DFT results

ωB97M-V/SMD//B3LYP-D4 predicts that the aqueous-phase F⁻ attack that cleaves the Si–N bond of the SiN_x model cluster Si(NH2)3-NH2 (1 M etchant, 3 more waters treated explicitly, associative channel) (remark: this method missed its lab check; the change with temperature is unreliable; ωB97M-V's Si-N barriers are far below those from measured etch rates) has an overall free-energy barrier ΔG‡ (80 °C, largest climb from the reactants or any earlier minimum) of 86.1 kJ mol⁻¹ and a log10 of the pseudo-first-order Eyring rate constant per bond in s⁻¹ at 80 °C and 1 mol/L etchant of 0.1.